Compound  Symmetry  Case  Functional  Unit-cell edge length a [Å]  c-axis lattice parameter [Å]  Mean dopant–neighbour distance over the 3 closest atoms [Å]  Volumetric strain based on volume per atom [%]
Cu1 Na2 S4 Ti1  P-6m2, No. 187  substitutional Cl on the S site (next to 3 Ti), dopant: Cl, 25%  r²SCAN  4.112  11.58  2.374  2.059